lanthanum zirconate pyrochlore (+2.4% biaxial strain in the (111) plane, other dimensions held) was studied in DFT (r2SCAN), where its theoretical bandgap energy equals 4.5 eV.